Calculated properties

formula; symmetry; method; lowest optical phonon at the zone centre (negative if imaginary) [cm⁻¹]
Al2CoPt; P4/mmm, No. 123; PBE; 117.4